Computed values

r2SCAN run on nitrogen incorporated in place of oxygen in the amorphous InGaZnO4 network, where the removed O had bonds to Zn (1.97 Å), Ga (2.01 Å) and In (2.11 and 2.54 Å) (remark: a learned potential made the glass; not checked against measurements, and a related check on crystals missed; a single hole may be bound too weakly; one site in one model) finished: donor ionization energy (1+/0) = 0.89 eV, (0/1-) acceptor level below the conduction band = 0.45 eV, (1+/0) donor level above the valence band = 0.47 eV, acceptor ionization energy (0/1-) = 0.91 eV